DFT results

Within PBEsol, BaRhBiO<sub>6</sub> [P-31c] is found to have a maximum spin magnetic moment on a single atom of 0.994 μ_B.
Mg<sub>4</sub>MnPd<sub>5</sub> [P4/mmm] was studied in PBEsol+SOC (remark: not the ground state), where its maximum spin magnetic moment on a single atom equals 3.881 μ_B and its maximum magnitude of the site-projected orbital moment equals 0.016 μ_B.
Al2CrTeO8 [Cmmm] was studied in r2SCAN, where its maximum spin magnetic moment on a single atom equals 2.138 μ_B.
H4NiO2F2 [C2/m] was studied in r²SCAN+SOC, where its maximum spin magnetic moment on a single atom equals 1.751 μ_B and its maximum magnitude of the site-projected orbital moment equals 0.086 μ_B.